First-principles data

When Mn3 O4 Sr1 (Cmmm, #65) is calculated with DFT-PBEsol, the heat of formation is -1.66 eV per atom. When Ge4 S1 Se2 Te1 (R3m, #160) is calculated with r2SCAN-L, the volume is 24.5 Å^3/atom. We ran PBEsol+DMFT on Ga2 Mn7 O6 (C2/m, #12) and found that its largest screened d-shell local moment in the paramagnetic phase is 4.661 μB and its instantaneous d-shell moment (maximum over sites) is 4.701 μB. We ran DFT-HSE06 on Au2 Sb2 Sn1 (R-3m, #166) and found that its theoretical band gap E_g is 0.00 eV. When Bi10 La6 Nb1 Ti1 (P-31m, #162) (+0.5% biaxial strain in the (0001) plane) is calculated with DFT-PBEsol (remark: doubtful), the total energy per atom referenced to zero strain is 0.311 meV atom⁻¹. We ran DFT-HSE06 on Mo2 Nb1 O8 (C2/m, #12) (remark: doubtful: it includes the strain energy of another functional's geometry) and found that its heat of formation is -2.18 eV per atom. When Al2 Mg3 S6 (R3, #146) (on the lattice of Mg3Al2Se6) is calculated with DFT-r2SCAN, the theoretical smallest valence-to-conduction band gap at the same k-point is 3.024 eV. When Ba4 Br1 Sb1 Te2 (I4/mmm, #139) is calculated with PET-OMAD-S+D3(BJ) (machine-learned potential), the bulk modulus K is 32 GPa. When Ag1 Al4 Co2 (R-3m, #166) (spins alternating (11-20) planes) is calculated with DFT-PBEsol, the density of states within about 0.4 eV of the Fermi energy is 0.662 states/eV per atom, the largest atomic spin magnetic moment is 0.099 μB and the ΔE vs. the FM-initialized calculation is 13.49 meV per Co atom. When GaAl4N2As3 (I-4m2) is calculated with MACE-MPA-0 (machine-learned potential) (remark: doubtful: it relaxed to a cell whose proportions differ from the given one's by over 8%), the VRH shear modulus G is 35.34 GPa, the E_VRH is 94.31 GPa, the second-order elastic constant C11 is 126.0 GPa, the second-order elastic constant C12 is 68.19 GPa, the second-order elastic constant C13 is 82.71 GPa and the second-order elastic constant C33 is 141.5 GPa. When Nb4 Ta3 (I4/mmm, #139) is calculated with DFT-HSE06, the theoretical band gap E_g is 0.00 eV. When Ba2 O6 Sb1 Ta1 (R-3, #148) (at 6 GPa) is calculated with HSE06@PBE, the theoretical smallest valence-to-conduction band gap at the same k-point is 2.618 eV. When Hf3 Nb1 S8 (R-3m, #166) is calculated with PBEsol+DMFT, the largest screened d-shell local moment in the paramagnetic phase is 0.315 μB, the instantaneous d-shell moment (maximum over sites) is 1.674 μB and the quasiparticle mass renormalization is 1.147. When Mg1 O2 Zn1 (Cm, #8) is calculated with DFT-r2SCAN, the heat of formation is -2.30 eV per atom. We ran DFT-PBEsol on Co1 Pt3 Sc4 (Pmm2, #25) (on the lattice of Sc4CoNi3) and found that its theoretical band gap E_g is 0.00 eV. When Cd8 Se5 Te3 (Cm, #8) is calculated with SOGGA (remark: doubtful: it includes the strain energy of another functional's geometry), the heat of formation is -0.33 eV per atom.